Calculated properties

crystal & space group & case & theory & remark & result \\
\hline
gaseous InMe3(PMe3)⁻ & - & doublet, in loosely held pieces, anion of: trimethyl(trimethylphosphine)indium & ωB97X-D3(BJ) & the ion is at best metastable & closest In-C distance 2.230 Å; r(In-P) 5.354 Å \\
single H trapped at an O vacancy in amorphous In–Zn–O with an In:Zn cation ratio of 2:1 & - & average over sites & r2SCAN meta-GGA & a learned potential made the glass; not checked against measurements; leaves out levels buried in the valence band, so may be too shallow; some of its traps are shallow in r2SCAN, and may ionise in a larger cell & filled Kohn-Sham defect level relative to the conduction band minimum, charge -1 0.01 eV \\
gas-phase reaction MoOCl3 + H2 → Mo(O)HCl2 + HCl & - & - & r2SCAN-D4//PBE0-D3(BJ) & not checked against measurements & enthalpy of reaction at 298 K 93.6 kJ/mol \\
Ti-O hydrolysis step in acidic wet etching of TiO$_2$ (modeled by the Ti(OH)$_2$F-OTi(OH)$_3$ cluster) with aqueous H$_3$O⁺ & - & reactants plus 3 explicit H2O, etchant conc. 1 M, hydrolysis route & ωB97M-V/SMD//B3LYP-D4 & this method missed its lab check; the metal has fewer neighbors than in many solids, so may react far more easily than its film; the metal may hold too few waters; ωB97M-V's barriers on metals are below measured ones; forms with a further bridge, which can be much lower, were left out & in vacuo electronic energy contribution to the free energy of activation at 25 °C -92.6 kJ/mol; continuum solvation term of the activation Gibbs energy ΔG‡ at 25 °C 49.0 kJ/mol; ΔZPE‡ at 25 °C 13.1 kJ/mol; thermal enthalpy component of the free energy barrier at 25 °C -7.1 kJ/mol; entropy term (-TΔS) of the free energy barrier at 25 °C 70.5 kJ/mol \\
bare Cu(111) & - & C atom (bonded to 2 H and 2 C; one of 2 alike) of intact adsorbed tricarbonyl(1,3-cyclohexadiene)ruthenium, coverage 1.14 per nm² & PBEsol ΔSCF on r2SCAN+rVV10 geometries & not checked against measurements; at best metastable, as a reacted form is lower; the hole is probably overscreened in this small cell; a charge-transfer final state, so the main line may lie higher & core-level C 1s binding-energy shift (relative to C bonded to 2 H and 2 C in gaseous Ru(chd)(CO)3, after adding the adsorbate-free surface's work function) -0.45 eV \\
InGaZnO4 & P2/m & interstitial F next to interstitial F, Ga and Zn ordered in rows, charge 0, on the O site with 2 Ga at 1.89 to 1.90 Å and 2 Zn at 1.99 to 2.34 Å, atom: F with 1 Ga at 1.90 Å, 2 Zn at 1.93 to 2.38 Å and 1 F at 2.42 Å, part of the defect & r2SCAN ΔSCF & such values missed their lab check, which had only other elements & F 1s core-level binding energy shift relative to substitutional F on the O site in charge state +1 -1.06 eV; initial-state contribution to the F 1s core-level shift relative to substitutional F on the O site in charge state +1 -1.45 eV; final-state component of the F 1s CLS (vs. F_O with q = +1) 0.39 eV \\
otherwise H-covered Si(001)-2×1 & - & reaction SnH2* → Sn* + H2(g) (elimination from an adsorbed fragment; the group's H leaves with one of its own H atoms) bridging neighbouring atoms of two dimers in one row (Si and Si), 2.36 nm² cell & transition-state theory on HSE06-D3(BJ)//r2SCAN+rVV10 & not checked against measurements & log₁₀[k(400 °C)/s⁻¹] for the barrier-crossing step 1.2; log₁₀[k(600 °C)/s⁻¹] for the barrier-crossing step 4.0; log₁₀[k(800 °C)/s⁻¹] for the barrier-crossing step 5.8; log₁₀[k(1000 °C)/s⁻¹] for the barrier-crossing step 7.0 \\
hydroxylated wurtzite ZnO(0001) surface at a bridging OH coverage of 5.6 nm⁻² & - & band of the skeletal bend at Mo bonded to Cl and four O (mixed with the Zn-O stretch of OH bonded to Mo and Zn; the lower in wavenumber of 2 such; one mode per cell) at the reacting site after the step O-H* + MoO2Cl2 → O-MoO2Cl* + HCl, 1.1 nm² supercell & r2SCAN+rVV10 & the slab has an unscreened polarization field; the product may have lower forms & contribution of the assigned motion to the band 51 % \\
gas-phase dissociative electron attachment e⁻ + Hf(tBu)(OMe)3 → Hf(OMe)3 + tBu⁻ & - & - & r2SCAN-D4//ωB97X-D3(BJ) & not checked against measurements & 0 K thermochemical threshold energy 2.84 eV \\
pristine RuAl(110) & - & surface Al atom (bonded to 6 Ru and 4 Al, and to Cl of the adsorbate; level with the adsorbate-free surface's top heavy atom) beside reacted SiH3Cl (split into SiH (on Ru), 2 × H (on Ru) and Cl (on Al and Ru)), 1.00 nm⁻² coverage & PBEsol ΔSCF on r2SCAN+rVV10 geometries & its lab check passed, but had no case like this; its calibration, in a metal, may not carry over; other products may be lower & BE(Al 2p3/2) relative to the Fermi edge with single-line experimental calibration 72.64 eV \\
NH$_2$/NH-terminated amorphous Si$_3$N$_4$ (4.3 NH$_2$/nm², 4.3 NH/nm²) & - & dicarbonyl(cyclopentadienyl)cobalt adsorbed, 1.16 nm² periodic slab, gas held at 10 Pa & transition-state theory on r2SCAN+rVV10 & not checked against measurements; one patch of a glass that a learned potential made; the slab has a lower form & log10 θ$_{eq}$ of the intact molecule at 250 °C, neglecting reactions -6.6 \\
the reaction HCOOH* → COOH* + H* on Mo(110) precovered with 2.3 (Cp) per nm² & - & 1.75 nm² cell & rev-vdW-DF2 & this method missed its lab check on clean surfaces' barriers & E$_a$ from the adsorbed reactant 0.29 eV; E$_a$ of the reverse step, with the products adsorbed apart as the reference 0.89 eV \\
self-localized holes in the peroxide configuration (q = +2) in an amorphous In-Zn-O network with 5 In to every 1 Zn & - & on atoms within a few Å of an O site at the top of the valence band, originally bonded to Zn at 1.97 Å, Zn at 1.98 Å, In at 2.18 Å, Zn at 2.19 Å, In at 2.61 Å & HSE06 hybrid DFT & a learned potential made the glass; not checked against measurements, and a related check on crystals missed; one site in one model & (+2/0) transition level below the conduction band 0.92 eV; (+2/0) transition level above the valence band 0.86 eV \\
low-cristobalite SiO$_2$(101) carrying 4.9 single silanol (≡Si–OH) sites per nm² & - & etch step (*O)3Si(CH3) + H2O(g) → (*O)3Si(OH) + CH4(g) (H2O replacing CH3), 1.63 nm² supercell & HSE06-D3(BJ)//r2SCAN+rVV10 with a ωB97M-V cluster correction & r2SCAN+rVV10 missed its lab check on barriers & forward barrier from the adsorbed state 2.49 eV; TS energy relative to isolated reactants 1.79 eV; reverse barrier from the adsorbed products 3.07 eV \\
amorphous MoO$_3$ with 4.1 × 10¹⁴ OH/cm² (model of Mo native oxide) & - & reaction hexyne → C6H10* (in which its C bonds to the surface's O; hexyne = 3-hexyne), 1.46 nm² surface unit cell & rev-vdW-DF2//r2SCAN+rVV10 & not checked against measurements; one patch of a glass that a learned potential made; the path was followed in a higher electronic state & reaction energy with the products still adsorbed, referenced to the separated reactants -1.60 eV \\
5-layer stack of MoS2 in AbA CaC BcB CaC AcA stacking & - & anion positions in capital letters, lowest atomic plane first & rev-vdW-DF2 & not checked against measurements & vdW gap d$_{vdW}$ between layers 1 and 2 from the bottom (atomic plane to atomic plane) 3.018 Å; vdW gap d$_{vdW}$ between layers 2 and 3 from the bottom (atomic plane to atomic plane) 3.018 Å; vdW gap d$_{vdW}$ between layers 3 and 4 from the bottom (atomic plane to atomic plane) 3.017 Å; vdW gap d$_{vdW}$ between layers 4 and 5 from the bottom (atomic plane to atomic plane) 3.041 Å \\